Simulation summary

## SnSi3C2Ge2 [Pm]
PW91 results
remark: doubtful: it includes the strain energy of another functional's geometry
ΔH_f: 0.36 eV atom⁻¹

## Al2NP [R-3m], (10-10) face, 4.6 Å thick film
PET-OMAD-S (machine-learned potential) results
surface energy γ: 0.95 J/m^2

## KIn2Ga2 [I4/mmm], neutral potassium-on-indium antisite defect, 25-atom supercell, referenced to the pure elements
r2SCAN results
defect formation energy: 1.16 eV

## TiSi, (010) film, about 13 Å thick, with Ta for the outermost Ti
PW91 results
vacuum work function: 3.93 eV